Simulation summary

| formula | case | method | remark | segregation energy at the most stable site, relative to the most stable site in bulk Ru (negative = bound) [eV] |
|---|---|---|---|---|
| F solute at the (11$\bar{2}$1)[1$\bar{1}$00] STGB in hcp Ru | with 1.19 solute atoms per square nanometre | r²SCAN | this method missed its lab check | -1.14 |